compound	symmetry	case	theory	remark	dissolution energy of In, referenced to bulk In [eV]
tantalum nitride Ta₅N₆	No. 193	indium interstitial (Inᵢ)	optB86b-vdW on r2SCAN geometries	not checked against measurements; it pushes an atom of Ta off its site	4.76